DFT results

Cu$_2$O [#224], substitutional magnesium on the copper site, total spin moment of 1 μB in the 0 charge state and 0 μB in the -1 charge state, with a metastable structure in the -1 charge state
functional: HSE06
remark: it has rearranged away from the named sites; one charge would lose its carrier to a band; such values missed their lab check
relaxation energy (charge 0, from the geometry of charge -1): 0.09 eV
Huang Rhys factor (charge 0, from the geometry of charge -1): 5.6
effective phonon energy (charge 0, along the 0/-1 configuration coordinate): 10 meV
relaxation energy (charge -1, from the geometry of charge 0): 0.06 eV
Huang Rhys factor (charge -1, from the geometry of charge 0): 4.1
effective phonon energy (charge -1, along the 0/-1 configuration coordinate): 8 meV

HfZrO4 [Pc], vacancy of Hf, net spin 0 μB at charge -2 and 1 μB at charge -3, in a metastable form at charge -3
functional: HSE06
remark: a lower electronic state was found; one charge is never the lowest (negative U); such values missed their lab check
relaxation energy (charge -2, from the geometry of charge -3): 2.85 eV

monoclinic HfO$_2$ [#14], oxygen–hafnium divacancy, 3-fold Hf-coordinated O site, mean distance 2.08 Å, total magnetic moment 0 μB for q = -2 and 1 μB for q = -3, metastable configuration for q = -3
functional: HISS
remark: from an extrapolated curve; such values missed their lab check
relaxation energy (charge -3, from the geometry of charge -2): 1.47 eV
Huang Rhys factor (charge -3, from the geometry of charge -2): 47

GaAs, gallium vacancy adjacent to substitutional sulfur on the arsenic site, N↑ − N↓ equivalent to 1 μB at q = -1 and 0 μB at q = -2
functional: HISS
remark: such values missed their lab check
relaxation energy (charge -1, from the geometry of charge -2): 0.24 eV
Huang Rhys factor (charge -1, from the geometry of charge -2): 18
effective phonon energy (charge -1, along the -1/-2 configuration coordinate): 12 meV
relaxation energy (charge -2, from the geometry of charge -1): 0.38 eV
Huang Rhys factor (charge -2, from the geometry of charge -1): 27
effective phonon energy (charge -2, along the -1/-2 configuration coordinate): 14 meV

quartz (SiO$_2$) [#154], interstitial fluorine atom adjacent to substitutional nitrogen on the oxygen site, N↑ − N↓ equivalent to 0 μB at q = 0 and 1 μB at q = -1
functional: HISS
remark: a lower electronic state was found; such values missed their lab check
relaxation energy (charge 0, from the geometry of charge -1): 4.02 eV

β-Ga$_2$O$_3$, substitutional selenium on the oxygen site, O site type: 3 × Ga at mean 1.91 Å, spin polarization 1 μB at q = +1 and 0 μB at q = 0
functional: r2SCAN
remark: one charge is never the lowest (negative U); such values missed their lab check
relaxation energy (charge +1, from the geometry of charge 0): 0.77 eV
Huang Rhys factor (charge +1, from the geometry of charge 0): 24
effective phonon energy (charge +1, along the +1/0 configuration coordinate): 23 meV
relaxation energy (charge 0, from the geometry of charge +1): 0.91 eV
Huang Rhys factor (charge 0, from the geometry of charge +1): 27
effective phonon energy (charge 0, along the +1/0 configuration coordinate): 26 meV

ZnO, interstitial hydrogen atom adjacent to substitutional nitrogen on the oxygen site, total spin moment of 1 μB in the +1 charge state and 0 μB in the 0 charge state, with a metastable structure in the 0 charge state
functional: HSE06
remark: from an extrapolated curve; such values missed their lab check
relaxation energy (charge +1, from the geometry of charge 0): 0.69 eV

diamond cubic Si [Fd-3m], interstitial F next to interstitial O, net spin 0 μB at charge +1 and 1 μB at charge 0
functional: HSE06
remark: one charge is never the lowest (negative U); from an extrapolated curve; such values missed their lab check
relaxation energy (charge 0, from the geometry of charge +1): 0.27 eV
Huang Rhys factor (charge 0, from the geometry of charge +1): 13

zinc-blende SiGe [F-43m], C on Si's site next to a vacancy of Ge, an ordered alloy, net spin 0 μB at charge 0 and 1 μB at charge -1
functional: DD-r²SCAN
remark: the same atoms are lower as another defect; the spin is unsure; may be a broken-symmetry spin state; such values missed their lab check
relaxation energy (charge 0, from the geometry of charge -1): 0.23 eV
Huang Rhys factor (charge 0, from the geometry of charge -1): 18
effective phonon energy (charge 0, along the 0/-1 configuration coordinate): 13 meV
relaxation energy (charge -1, from the geometry of charge 0): 0.28 eV
Huang Rhys factor (charge -1, from the geometry of charge 0): 18
effective phonon energy (charge -1, along the 0/-1 configuration coordinate): 15 meV

wurtzite AlN [P63mc], Tc on Al's site, net spin 5 μB at charge -1 and 4 μB at charge -2
functional: HSE06
remark: such values missed their lab check
relaxation energy (charge -1, from the geometry of charge -2): 0.84 eV
Huang Rhys factor (charge -1, from the geometry of charge -2): 27
effective phonon energy (charge -1, along the -1/-2 configuration coordinate): 26 meV
relaxation energy (charge -2, from the geometry of charge -1): 0.66 eV
Huang Rhys factor (charge -2, from the geometry of charge -1): 20
effective phonon energy (charge -2, along the -1/-2 configuration coordinate): 25 meV

zinc-blende CdTe [F-43m], vacancy of Te, net spin 1 μB at charge +1 and 0 μB at charge 0
functional: HISS
remark: one charge is never the lowest (negative U); such values missed their lab check
relaxation energy (charge +1, from the geometry of charge 0): 0.81 eV
relaxation energy (charge 0, from the geometry of charge +1): 1.19 eV

α-Al$_2$O$_3$, substitutional lanthanum on the aluminum site, N↑ − N↓ equivalent to 2 μB at q = +2 and 1 μB at q = +1
functional: DD-r²SCAN
remark: such values missed their lab check
relaxation energy (charge +2, from the geometry of charge +1): 1.36 eV
Huang Rhys factor (charge +2, from the geometry of charge +1): 24
effective phonon energy (charge +2, along the +2/+1 configuration coordinate): 46 meV
relaxation energy (charge +1, from the geometry of charge +2): 1.95 eV
Huang Rhys factor (charge +1, from the geometry of charge +2): 32
effective phonon energy (charge +1, along the +2/+1 configuration coordinate): 54 meV

bixbyite In$_2$O$_3$, indium vacancy adjacent to substitutional tin on the indium site, In sites with 6 O ligands, mean bond length 2.18 Å, and 6 O ligands, mean bond length 2.19 Å, net spin moment 1 μB when the charge is -1 and 0 μB when it is -2, metastable geometry at charge -2
functional: DD-r²SCAN
remark: one charge is never the lowest (negative U); such values missed their lab check
relaxation energy (charge -1, from the geometry of charge -2): 1.06 eV
Huang Rhys factor (charge -1, from the geometry of charge -2): 30
effective phonon energy (charge -1, along the -1/-2 configuration coordinate): 31 meV
relaxation energy (charge -2, from the geometry of charge -1): 1.19 eV
Huang Rhys factor (charge -2, from the geometry of charge -1): 30
effective phonon energy (charge -2, along the -1/-2 configuration coordinate): 36 meV

4H-SiC [P63mc], O on C's site next to a vacancy of C, on the hexagonal site of C and the quasi-cubic site of C, net spin 0 μB at charge 0 and 1 μB at charge -1, in a metastable form at charge 0
functional: DD-r²SCAN
remark: such values missed their lab check
relaxation energy (charge 0, from the geometry of charge -1): 0.40 eV
Huang Rhys factor (charge 0, from the geometry of charge -1): 7.1
effective phonon energy (charge 0, along the 0/-1 configuration coordinate): 50 meV
relaxation energy (charge -1, from the geometry of charge 0): 0.36 eV
Huang Rhys factor (charge -1, from the geometry of charge 0): 6.5
effective phonon energy (charge -1, along the 0/-1 configuration coordinate): 46 meV

zinc-blende BN, substitutional manganese on the boron site, total spin moment of 1 μB in the +1 charge state and 2 μB in the 0 charge state, with a metastable structure in the 0 charge state
functional: HISS
remark: a lower electronic state was found; such values missed their lab check
relaxation energy (charge +1, from the geometry of charge 0): 0.68 eV
Huang Rhys factor (charge +1, from the geometry of charge 0): 9.3
effective phonon energy (charge +1, along the +1/0 configuration coordinate): 64 meV
relaxation energy (charge 0, from the geometry of charge +1): 0.68 eV
Huang Rhys factor (charge 0, from the geometry of charge +1): 9.0
effective phonon energy (charge 0, along the +1/0 configuration coordinate): 66 meV

β-Si$_3$N$_4$ [#176], nitrogen vacancy adjacent to substitutional oxygen on the nitrogen site, at N sites with 3 Si neighbors (average 1.73 Å) and 3 Si neighbors (average 1.74 Å), spin moment 0 μB in the -2 charge state and 1 μB in the -3 charge state
functional: DD-r²SCAN
remark: such values missed their lab check
relaxation energy (charge -2, from the geometry of charge -3): 1.05 eV
Huang Rhys factor (charge -2, from the geometry of charge -3): 22
effective phonon energy (charge -2, along the -2/-3 configuration coordinate): 42 meV
relaxation energy (charge -3, from the geometry of charge -2): 1.01 eV
Huang Rhys factor (charge -3, from the geometry of charge -2): 21
effective phonon energy (charge -3, along the -2/-3 configuration coordinate): 42 meV